DFT results

With one-shot HSE06 on r2SCAN+rVV10 orbitals and geometries, we obtain for a free-standing (100) film of 6 cation layers cut from polar orthorhombic (Pca21) Hf0.5Zr0.5O2 (polar axis c, Hf and Zr in alternate planes, 1×2 cell, bare, doped with 1 Ca for Hf and 1 O vacancy per 51 Å² cell, dopants in the middle layers) (remark: not checked against measurements; the doped film is only metastable; includes a rearrangement of a face) a doping energy per Ca atom, rock-salt CaO source and m-HfO2 sink of 1.078 eV per Ca.